First-principles data

*N₂H₄ → *NH₂NH + *H on Mo(110) predosed with fluorine to 10.7 atoms nm⁻², 1.12 nm² cell
functional: r²SCAN+rVV10//rev-vdW-DF2
remark: the same calculation in rev-vdW-DF2 missed its lab check on clean surfaces' barriers; the layer has a lower arrangement that the search missed; the layer rearranges into a higher form than its reference, and a lower one may exist; any barrier to entering the layer is left out
apparent activation energy relative to the gas-phase reactant: -1.26 eV

Ru(CO)₄(a) → Ru(CO)₃(a) + CO(a) on hydrogen-precovered ruthenium (0001) at 3.9 H nm⁻², 1.02 nm² cell
functional: optB88-vdW//rev-vdW-DF2
remark: the same calculation in rev-vdW-DF2 missed its lab check on clean surfaces' barriers; the search may have missed a lower arrangement of the layer; an earlier saddle may be higher
apparent activation energy relative to the gas-phase reactant: -3.68 eV

*BH₃ → *BH₂ + *H on Rh(111) predosed with chlorine to 4.0 atoms nm⁻², 1.01 nm² cell
functional: rev-vdW-DF2
remark: this method missed its lab check on clean surfaces' barriers; any barrier to entering the layer is left out
apparent activation energy relative to the gas-phase reactant: -2.25 eV

cyclo[CH₂CH₂CH₂CH₂CHCH]* + * → cyclo[CH₂CH₂CH₂CHCHCH]* + H* over Ir(111)
functional: RPBE//rev-vdW-DF2
apparent activation energy relative to the gas-phase reactant: 0.61 eV

the reaction HF* → F* + H* on Si-terminated tetragonal MoSi2(112) precovered with 14.5 F per nm², 1.24 nm² cell
functional: optB88-vdW//rev-vdW-DF2
remark: the same calculation in rev-vdW-DF2 missed its lab check on clean surfaces' barriers; the layer has a lower arrangement that the search missed; the surface itself rearranges; the layer rearranges into a higher form than its reference, and a lower one may exist; may include a further rebuilding of the surface
apparent activation energy relative to the gas-phase reactant: 0.65 eV
ΔETS relative to the clean surface (gas-phase reference for both): 0.55 eV

the reaction Si2H6* → SiH3SiH2* + H* on Si-terminated C54-TiSi2(111) precovered with 10.3 Cl per nm², 1.36 nm² cell
functional: r²SCAN+rVV10//rev-vdW-DF2
remark: the same calculation in rev-vdW-DF2 missed its lab check on clean surfaces' barriers; the layer has a lower arrangement that the search missed; the barrier may be too high, as the path starts above the reactants' lowest state; the surface itself rearranges; counts from the reactant's rearranged layer; the top may be too high, as its layer is in a higher form than the reactant's; may include a further rebuilding of the surface
apparent activation energy relative to the gas-phase reactant: 1.35 eV